Computed values

Task: estimate the r²SCAN result for monoclinic C2 Pb1 Sn1 Zr3 [P2/m, #10].
Answer: G 71.8 GPa and elastic modulus (E) 180 GPa

Task: estimate the r²SCAN result for rhombohedral Au2 C2 Zr3 [R3̄m, #166].
Answer: G 90 GPa and elastic modulus (E) 227 GPa

Q: What does r²SCAN give for Sc2ZnS [Cmcm]?
A: The G is 51 GPa and the elastic modulus (E) is 129 GPa.

Task: estimate the r²SCAN result for rhombohedral Bi₂O₃ (bismuth oxide) [R3̄, #148].
Answer: G 16 GPa and elastic modulus (E) 41 GPa
Measurements on Bi2O3 (β (tetragonal)) find a Young's modulus of 90 GPa (490 nm film on fused quartz, (021) oriented, nanoindentation).